formula & symmetry & case & theory & result \\
\hline
gallium phosphide & - & arsenic interstitial, q = -1 & r2SCAN & smallest eigenvalue of the on-site force-constant matrix of As 6.6 eV/Å²; middle eigenvalue of the on-site force-constant matrix of As 12.0 eV/Å²; maximum principal value of the onsite force-constant tensor Φ$_{ii}$ of the arsenic atom 18.7 eV/Å² \\
ZnTe & F-43m & As on Te's site, charge -1 & HSE06 & on-site IFC of As (isotropic) 10.7 eV/Å² \\